Formula; System; Functional; Remark; Energy relative to the ferromagnetic start [meV per Ni atom]
face-centered cubic Ni; spin-restricted; PBE; doubtful: it includes the strain energy of another functional's geometry; 57.05